compound; symmetry; theory; formation energy [eV per atom]
Ga₃BN₄; P4̄3m; RPA@r2SCAN; -0.59